Calculated properties

Formula  Space group  Theory  Result
Pd4Cu2Zn3  P-3m1  r2SCAN  unscreened plasma energy of free electrons 6.04 eV; least unscreened plasma energy over polarisations 5.02 eV; plasmonic quality −ε1/ε2 at 633 nm 0.77; sunlight absorbed by an opaque piece 31 %; daylight through a 10 nm film 30 %; width of hyperbolic range 0.00 eV
Ca4In5Sn2  P2/m  r2SCAN  unscreened plasma energy of free electrons 4.52 eV; least unscreened plasma energy over polarisations 3.48 eV; lowest plasmon 11.84 eV; plasmonic quality −ε1/ε2 at 633 nm 0.68; sunlight absorbed by an opaque piece 30 %; daylight through a 10 nm film 28 %
La2Zn4Al3Ge  P-4m2  r2SCAN  unscreened plasma energy of free electrons 3.69 eV; least unscreened plasma energy over polarisations 2.71 eV; lowest plasmon 13.32 eV; plasmonic quality −ε1/ε2 at 633 nm 0.10; sunlight absorbed by an opaque piece 38 %; daylight through a 10 nm film 18 %
Dy4RhIn  F-43m  r2SCAN  unscreened plasma energy of free electrons 1.30 eV; lowest plasmon 12.67 eV; sunlight absorbed by an opaque piece 43 %; daylight through a 10 nm film 24 %; mean interband ε2 from 800 to 2500 nm 43
Ca2NiZn3Ge4  P-4m2  r2SCAN  unscreened plasma energy of free electrons 4.87 eV; least unscreened plasma energy over polarisations 3.71 eV; lowest plasmon 14.37 eV; sunlight absorbed by an opaque piece 39 %; daylight through a 10 nm film 28 %; width of hyperbolic range 0.38 eV
ZrTaIr2  Amm2  r2SCAN  unscreened plasma energy of free electrons 4.34 eV; least unscreened plasma energy over polarisations 2.95 eV; lowest plasmon 14.15 eV; sunlight absorbed by an opaque piece 45 %; daylight through a 10 nm film 19 %; width of hyperbolic range 0.00 eV
Na2MnOsO6  I4/m  r²SCAN+U  unscreened plasma energy of free electrons 2.91 eV; least unscreened plasma energy over polarisations 2.33 eV; lowest plasmon 4.22 eV; width of clear window above plasmon 0.00 eV; sunlight absorbed by an opaque piece 68 %; daylight through a 10 nm film 47 %
CaIn2  Imma  r2SCAN  unscreened plasma energy of free electrons 3.82 eV; least unscreened plasma energy over polarisations 3.03 eV; lowest plasmon 11.39 eV; sunlight absorbed by an opaque piece 40 %; daylight through a 10 nm film 16 %; width of hyperbolic range 0.00 eV
Ba6As3O2  I4/mmm  r²SCAN+rVV10  unscreened plasma energy of free electrons 1.49 eV; least unscreened plasma energy over polarisations 0.48 eV; lowest plasmon 0.92 eV; width of clear window above plasmon 0.95 eV; sunlight absorbed by an opaque piece 76 %; daylight through a 10 nm film 74 %
Ta5Ge3C  P63/mcm  r2SCAN  unscreened plasma energy of free electrons 2.80 eV; least unscreened plasma energy over polarisations 2.37 eV; lowest plasmon 21.09 eV; sunlight absorbed by an opaque piece 42 %; daylight through a 10 nm film 21 %; width of hyperbolic range 0.00 eV
Ba2Pd5Ge4  Cmce  r2SCAN  unscreened plasma energy of free electrons 2.69 eV; least unscreened plasma energy over polarisations 2.10 eV; lowest plasmon 12.27 eV; plasmonic quality −ε1/ε2 at 633 nm 0.06; sunlight absorbed by an opaque piece 49 %; daylight through a 10 nm film 37 %
MgTaCo2  Fm-3m  r2SCAN  unscreened plasma energy of free electrons 3.86 eV; lowest plasmon 15.90 eV; sunlight absorbed by an opaque piece 47 %; daylight through a 10 nm film 17 %; mean interband ε2 from 800 to 2500 nm 17
Sr2Bi3  Pnna  r²SCAN+rVV10  unscreened plasma energy of free electrons 2.89 eV; least unscreened plasma energy over polarisations 1.40 eV; lowest plasmon 11.67 eV; plasmonic quality −ε1/ε2 at 633 nm 0.02; sunlight absorbed by an opaque piece 51 %; daylight through a 10 nm film 34 %
Y2Ni3AlSi4  P-4m2  r2SCAN  unscreened plasma energy of free electrons 4.54 eV; least unscreened plasma energy over polarisations 2.72 eV; lowest plasmon 17.30 eV; sunlight absorbed by an opaque piece 46 %; daylight through a 10 nm film 25 %; width of hyperbolic range 0.00 eV
Sr2Ni3RhSn4  P-4m2  r2SCAN  unscreened plasma energy of free electrons 4.18 eV; least unscreened plasma energy over polarisations 3.10 eV; lowest plasmon 12.59 eV; plasmonic quality −ε1/ε2 at 633 nm 0.50; sunlight absorbed by an opaque piece 39 %; daylight through a 10 nm film 39 %
Nb6CrRu  I4/mmm  r2SCAN  unscreened plasma energy of free electrons 6.29 eV; least unscreened plasma energy over polarisations 4.98 eV; lowest plasmon 11.32 eV; plasmonic quality −ε1/ε2 at 633 nm 0.19; sunlight absorbed by an opaque piece 33 %; daylight through a 10 nm film 16 %
MgHf2Zr  P4mm  r2SCAN  unscreened plasma energy of free electrons 3.72 eV; least unscreened plasma energy over polarisations 3.34 eV; lowest plasmon 15.83 eV; plasmonic quality −ε1/ε2 at 633 nm 0.24; sunlight absorbed by an opaque piece 39 %; daylight through a 10 nm film 22 %
YZrZn  Cmcm  r2SCAN  unscreened plasma energy of free electrons 3.43 eV; least unscreened plasma energy over polarisations 2.93 eV; lowest plasmon 14.07 eV; sunlight absorbed by an opaque piece 43 %; daylight through a 10 nm film 21 %; width of hyperbolic range 0.00 eV
Pd5Sb2Se2  C2/m  r2SCAN  unscreened plasma energy of free electrons 3.47 eV; least unscreened plasma energy over polarisations 2.84 eV; lowest plasmon 13.79 eV; plasmonic quality −ε1/ε2 at 633 nm 0.55; sunlight absorbed by an opaque piece 36 %; daylight through a 10 nm film 28 %
CoNi2AuN  P4/mmm  r2SCAN  unscreened plasma energy of free electrons 3.55 eV; least unscreened plasma energy over polarisations 3.13 eV; sunlight absorbed by an opaque piece 48 %; daylight through a 10 nm film 31 %; width of hyperbolic range 0.00 eV; mean interband ε2 from 800 to 2500 nm 27
HfMnSb2  P-3m1  r2SCAN  unscreened plasma energy of free electrons 4.41 eV; least unscreened plasma energy over polarisations 4.29 eV; lowest plasmon 16.84 eV; sunlight absorbed by an opaque piece 50 %; daylight through a 10 nm film 30 %; width of hyperbolic range 0.00 eV
Ti10AuSb5  I422  r2SCAN  unscreened plasma energy of free electrons 1.90 eV; least unscreened plasma energy over polarisations 1.16 eV; lowest plasmon 17.45 eV; plasmonic quality −ε1/ε2 at 633 nm 0.04; sunlight absorbed by an opaque piece 47 %; daylight through a 10 nm film 36 %
Pd3IrTe8  C2/m  r²SCAN+rVV10  unscreened plasma energy of free electrons 3.62 eV; least unscreened plasma energy over polarisations 3.02 eV; lowest plasmon 18.65 eV; plasmonic quality −ε1/ε2 at 633 nm 0.47; sunlight absorbed by an opaque piece 33 %; daylight through a 10 nm film 21 %
PdPt5Cu6  P2/m  r2SCAN  unscreened plasma energy of free electrons 6.24 eV; least unscreened plasma energy over polarisations 5.82 eV; plasmonic quality −ε1/ε2 at 633 nm 0.69; sunlight absorbed by an opaque piece 30 %; daylight through a 10 nm film 28 %; width of hyperbolic range 0.00 eV